Calculations on the N interstitial in monoclinic ZrO2 (spin state with total moment 1 μB for defect charge +4 and 0 μB for defect charge +3, metastable form of the defect at charge +3) with DD-r2SCAN (remark: one charge is never the lowest (negative U); the host also self-traps holes; such values missed their lab check) yield a vertical photoionization energy for hole emission from charge state +4 of 3.10 eV.